Computed values

Ir in Fm-3m, cubic, unsupported (111) film with a thickness of 3.11 nm, made, 14 layers of atoms, upper face decorated with ordered hydrogen adatoms (7.8 nm⁻²), J ∥ [1-21], T = 300 K
functional: RPBE on rescaled r2SCAN geometries
remark: not checked against measurements
ballistic conductance per width: 60.9 G₀/nm
ballistic conductance per cross-sectional area: 1.50 ×10¹⁵ S/m²
ratio to the bulk's ballistic conductance per area: 0.760
ratio to the bulk's conductivity (at the same constant relaxation time): 0.599
ratio to the clean film's ballistic conductance (along the same crystal direction): 0.904